First-principles data

At the r2SCAN meta-GGA level, the (100) surface of half-Heusler HfPdSn (F-43m) (ending in Pd over HfSn, from the bulk band edges) shows an ionization potential of 4.25 eV.
At the r2SCAN meta-GGA level, a (001) slab of wurtzite-derived Zn3WN4 (top layer N, then Zn3W, from the bulk band edges) shows an ionization potential of 7.74 eV.
According to r2SCAN meta-GGA, a (0001) slab of Cu3Ta7O19 (P63/m) (top layer a half-occupied layer of O, then O, from the bulk band edges) has an ionization potential of 7.76 eV.
According to HSE06 hybrid DFT, a (101) slab of NaReO4 (sodium rhenate(VII)) (I41/a) (top layer O, then O, Re and O, from the bulk band edges) has an ionization potential of 10.14 eV.
At the HSE06 hybrid DFT level, a (100) slab of beta-iron disilicide (top layer Fe, then 4 Si, from the bulk band edges) shows an ionization potential of 4.69 eV. In experiments on FeSi2 (β, Cmce), the ionisation energy is 4.71 eV (n-type epitaxial film, photoelectron threshold).
According to HSE06 hybrid DFT, a (110) slab of ordered Hg0.5Zn0.5S (Pmc21) (top layer HgZnS2, then HgZnS2, from the bulk band edges) has an ionization potential of 6.35 eV.
According to HSE06 hybrid DFT, a (111) slab of pyrite-type ruthenium disulphide (Pa-3) (top layer 3 S, then S, from the bulk band edges) has an ionization potential of 7.18 eV.
At the r2SCAN meta-GGA level, a (10-1) slab of KBiP2S6 (P21) (top layer S, then 2 S, from the bulk band edges) shows an ionization potential of 6.14 eV.
According to r2SCAN+U+rVV10, a (010) slab of Cs5FeO4 (P21/c) (top layer Cs, then Cs and Cs, from the bulk band edges) (remark: The ionisation energy lies outside the usual range, so it may be wrong) has an ionization potential of 1.67 eV.
At the r2SCAN meta-GGA level, the (11-2) surface of Cu3GaAl2Se6 (C2) (ending in 3 Cu over 3 Se, 3 Cu, 3 Se and Ga2Al, from the bulk band edges) shows an ionization potential of 5.09 eV.
According to HSE06 hybrid DFT, a (10-10) slab of Sr3Se2S (P-3m1) (top layer Se (out of SrSe), then Sr (out of SrSe) and SrS, from the bulk band edges) has an ionization potential of 6.97 eV.
According to r2SCAN meta-GGA, a (110) slab of MgGa2SiN4 (I-42m) (top layer MgSiN2, then N, from the bulk band edges) has an ionization potential of 5.63 eV.
At the r2SCAN meta-GGA level, the (10-11) surface of Ba2LaFe3O9 (P-3m1) (ending in half a plane of FeO2 over LaO, FeO2 and BaO, from the bulk band edges) shows an ionization potential of 4.73 eV.
At the HSE06 hybrid DFT level, a (10-13) slab of InGeSe3 (P-31m) (top layer Se, then Se, Ge (out of GeSe), Se (out of GeSe), In, Se and Se, from the bulk band edges) shows an ionization potential of 6.21 eV.
At the r2SCAN meta-GGA level, a (111) slab of PbFCl-type NdSeF (top layer Nd, then Se, from the bulk band edges) (remark: 4f levels left out) shows an ionization potential of 4.50 eV.
At the HSE06 hybrid DFT level, a (001) slab of LuWO4Cl (P-1) (top layer O, then W, from the bulk band edges) shows an ionization potential of 9.21 eV.
According to r2SCAN+rVV10, a (10-1) slab of BiAs3S6 (P21/m) (top layer As, then S, from the bulk band edges) has an ionization potential of 5.23 eV.
At the HSE06 hybrid DFT level, the (101) surface of Ba2SrAs4 (Fdd2) (ending in 2 As over Sr, from the bulk band edges) shows an ionization potential of 4.15 eV.
According to HSE06 hybrid DFT, a (010) slab of Sc2SeS2 (Immm) (top layer Sc2SeS2, then Sc2SeS2, from the bulk band edges) has an ionization potential of 6.22 eV.
At the r2SCAN meta-GGA level, a (110) slab of CaGeSiO5 (C2/c) (top layer O, then Ca, from the bulk band edges) shows an ionization potential of 7.96 eV.
At the r2SCAN+rVV10 level, the (110) surface of Rb2CuBr2Cl2 (Cmce) (ending in Cl over Br, from the bulk band edges) shows an ionization potential of 6.14 eV.
According to r2SCAN+rVV10, the (-111) surface of C26H36Cd2N2S6 (P-1) (ending in H (out of HS) over H, C (out of CH), half a plane of H, H (out of CH), H2S, C, S (out of HS) and CdNH2, from the bulk band edges) has an ionization potential of 4.81 eV.
According to HSE06 hybrid DFT, a (10-14) slab of SrMn(SeO4)2 (R-3) (top layer O, then O and O, from the bulk band edges) has an ionization potential of 7.89 eV.
At the r2SCAN+rVV10 level, a (001) slab of ordered Mg0.25Cd0.75Te (Amm2) (top layer a half-occupied layer of MgCd, then 2 Te, from the bulk band edges) shows an ionization potential of 5.94 eV.